- NbMo2TiN4 (niobium molybdenum titanium nitride) in P2/m, W_Mo (site 2 of 2), x_W = 25%: WC electronic density of states near the Fermi level (within about 0.4 eV) 0.342 states/eV per atom
- TaWS3Se in P3m1, neutral W-on-Ta antisite, 24-atom cell: DFT-LDA (remark: doubtful) electronic density of states near the Fermi level (within about 0.4 eV) 0.271 states/eV per atom